First-principles data

formula; system; functional; remark; C_Q(¹⁷O) [MHz]
a-InGaZnO4 (low density, 4.75 g/cc); "O atom (bonded to 2 In, 1 Ga and 1 Zn; 3.91 Å from the defect) at interstitial H (charge +1; as a hydroxyl; nearest metals In at 2.6 Å, In at 2.6 Å, In at 3.0 Å, Ga at 3.0 Å and Zn at 3.3 Å)"; HSE06 on r2SCAN geometries; "such values missed their lab check; a learned potential made the glass"; -3.05